First-principles data

NbAuF10 [P-1] by r²SCAN+rVV10 → elastic stiffness C44 5.7 GPa, elastic stiffness C55 5.3 GPa, elastic stiffness C66 10.2 GPa, elastic stiffness C14 2.1 GPa, elastic stiffness C15 0.3 GPa, elastic stiffness C16 0.2 GPa
Re2CoBa4O12 [R-3m] by r²SCAN+U → elastic stiffness C11 204 GPa, elastic stiffness C12 81.7 GPa, elastic stiffness C13 59.7 GPa, elastic stiffness C33 171 GPa, elastic stiffness C44 42.8 GPa, elastic stiffness C14 13.9 GPa